| Compound | Space group | System | Method | Result |
|---|---|---|---|---|
| ordered NiGe₀.₂₅Si₀.₇₅ | R3, No. 146 | +1% biaxial strain in the (0001) plane | PW91 | density of states within about 0.2 eV of the Fermi level 0.361 states/eV per atom |
| PtCo₆Mn | P4/mmm, No. 123 | +0.75% biaxial strain in the (100) plane | DFT (PBEsol) | density of states within about 0.2 eV of the Fermi level 1.612 states/eV per atom; spin polarisation near the Fermi level -18.23 %; largest spin moment on one atom 1.566 μB; energy relative to the unstrained cell 0.854 meV/atom; mean in-plane stress, positive in tension 2.028 GPa |